First-principles data

- WCr₃ (Fm-3m), (1 1 0) surface, 6.2 Å thin film: GGA-PBEsol (remark: doubtful) average nearest-neighbour interatomic distance 2.469 Å, film thickness measured between the outermost atomic centers 4.132 Å, shortest nearest-neighbor distance 2.453 Å
- TbPtP (P-6m2), (11-20) surface, 10.2 Å thin film: GGA-PBEsol average nearest-neighbour interatomic distance 2.540 Å, film thickness measured between the outermost atomic centers 8.475 Å, shortest nearest-neighbor distance 2.334 Å
- CaCuBi (F-43m), (1 1 0) surface, 11.6 Å thin film: GGA-PBEsol average nearest-neighbour interatomic distance 2.779 Å, film thickness measured between the outermost atomic centers 9.571 Å, shortest nearest-neighbor distance 2.660 Å
- Ca₂Pd₂Cu, (100) thin film, roughly 7 angstroms thick, using the ordered phase's crystallographic axes, outermost calcium atoms replaced by barium: GGA-PBEsol average nearest-neighbour interatomic distance 2.657 Å, thickness d from the bottommost to the topmost atom 7.172 Å, shortest interatomic distance between a substituted site and the remainder of the film 2.989 Å
- ScAgTe₂ (P-42₁m), (0 0 1) surface, 13.7 Å thin film: HSE average nearest-neighbour interatomic distance 2.823 Å, film thickness measured between the outermost atomic centers 11.77 Å, shortest nearest-neighbor distance 2.773 Å
- LaAuS2 (C2/m), (010) surface, 4.6 Å film: r²SCAN average nearest-neighbour interatomic distance 2.403 Å, film thickness measured between the outermost atomic centers 2.728 Å, shortest nearest-neighbor distance 2.290 Å
- Ca₃Al₂Si₂ (Immm), (0 1 0) surface, 4.5 Å thin film: r²SCAN average nearest-neighbour interatomic distance 2.659 Å, film thickness measured between the outermost atomic centers 2.935 Å, shortest nearest-neighbor distance 2.447 Å
- MnPt₃Cu (Cmcm), (0 0 1) surface, 7.7 Å thin film: r²SCAN (remark: not the ground state) average nearest-neighbour interatomic distance 2.631 Å, film thickness measured between the outermost atomic centers 6.010 Å, shortest nearest-neighbor distance 2.597 Å
- PtSSe (R-3m), sheet, 2 layers: HSE06+D3 average nearest-neighbour interatomic distance 2.422 Å, thickness d from the bottommost to the topmost atom 8.337 Å, mean interlayer spacing ⟨d⟩ 5.838 Å
- LaZrCu (Cmcm), (0 0 1) surface, 9.9 Å thin film: r²SCAN average nearest-neighbour interatomic distance 2.808 Å, film thickness measured between the outermost atomic centers 7.717 Å, shortest nearest-neighbor distance 2.727 Å
- FeB-type zirconium monogermanide, (1 1 0) surface, 3.4 Å thin film: r²SCAN average nearest-neighbour interatomic distance 2.637 Å, film thickness measured between the outermost atomic centers 2.358 Å, shortest nearest-neighbor distance 2.487 Å
- K4ZnSb2 (R-3m), (11-20) surface, 14.8 Å film: HSE average nearest-neighbour interatomic distance 3.067 Å, film thickness measured between the outermost atomic centers 12.04 Å, shortest nearest-neighbor distance 2.489 Å
- Sr₂In₃Bi₂ (C2/m), (1 0 0) surface, 11.2 Å thin film: GGA-PBEsol average nearest-neighbour interatomic distance 3.200 Å, film thickness measured between the outermost atomic centers 9.243 Å, shortest nearest-neighbor distance 3.060 Å
- La₂Ir₂Cu (Immm), (1 0 0) surface, 8.6 Å thin film: r²SCAN average nearest-neighbour interatomic distance 2.649 Å, film thickness measured between the outermost atomic centers 6.842 Å, shortest nearest-neighbor distance 2.495 Å
- ordered W₀.₅Mo₀.₅Pd₂ (P4/mmm), (1 0 1) surface, 10.6 Å thin film: r²SCAN average nearest-neighbour interatomic distance 2.632 Å, film thickness measured between the outermost atomic centers 9.861 Å, shortest nearest-neighbor distance 2.491 Å
- Nb₃Mo₂Ru, (010) thin film, ~14 Å thick ({110} of the parent cubic lattice), outermost Ru replaced by Pt: GGA-PBEsol average nearest-neighbour interatomic distance 2.704 Å, thickness d from the bottommost to the topmost atom 11.16 Å, shortest interatomic distance between a substituted site and the remainder of the film 2.689 Å
- Sc5IrNi4 (P4/mmm), (110) surface, 8.8 Å film: r²SCAN average nearest-neighbour interatomic distance 2.606 Å, film thickness measured between the outermost atomic centers 6.946 Å, shortest nearest-neighbor distance 2.515 Å
- ordered MoS₁.₅Te₀.₅ (C2/m), two-dimensional crystal, 1L nanosheet: HSE06+D3 average nearest-neighbour interatomic distance 2.432 Å, thickness d from the bottommost to the topmost atom 3.467 Å, a 3.224 Å, unit-cell parameter b 5.547 Å
- ZrAuCu (P-6m2), (11-20) surface, 8.9 Å thin film: r²SCAN average nearest-neighbour interatomic distance 2.680 Å, film thickness measured between the outermost atomic centers 6.805 Å, shortest nearest-neighbor distance 2.532 Å
- TiRu5Si4 (P4/mmm), (110) surface, 8.3 Å film: r²SCAN average nearest-neighbour interatomic distance 2.472 Å, film thickness measured between the outermost atomic centers 6.630 Å, shortest nearest-neighbor distance 2.407 Å
- Ta4WRu, (110) film, about 9 Å thick, with Os for the outermost Ru: GGA-PBEsol average nearest-neighbour interatomic distance 2.678 Å, thickness d from the bottommost to the topmost atom 6.725 Å, shortest interatomic distance between a substituted site and the remainder of the film 2.569 Å
- CrIr₃ (Pm-3m), (1 1 1) surface, 6.5 Å thin film: GGA-PBEsol (remark: doubtful) average nearest-neighbour interatomic distance 2.605 Å, film thickness measured between the outermost atomic centers 4.234 Å, shortest nearest-neighbor distance 2.594 Å
- TbScGe, (001) film, about 8 Å thick, with Lu for the outermost Tb: GGA-PBEsol average nearest-neighbour interatomic distance 2.942 Å, thickness d from the bottommost to the topmost atom 5.055 Å, shortest interatomic distance between a substituted site and the remainder of the film 3.002 Å
- BaIrRhB2 (I-4m2), (100) surface, 5.8 Å film: r²SCAN average nearest-neighbour interatomic distance 2.248 Å, film thickness measured between the outermost atomic centers 4.639 Å, shortest nearest-neighbor distance 1.978 Å